{"compound": "trigonal Na12Sr2Ca(CN2)9", "space_group": "P-3m1", "method": "r²SCAN", "energy of formation [eV/atom]": -0.70}